We ran PBEsol on BaPtS (P63/mmc, no. 194) and found that its formation energy is -1.18 eV per atom.

We ran mBEEF on ordered Zr0.75Ti0.25Se0.5Te1.5 (P2/m, no. 10) (remark: doubtful: it includes the strain energy of another functional's geometry) and found that its formation energy is -1.02 eV per atom.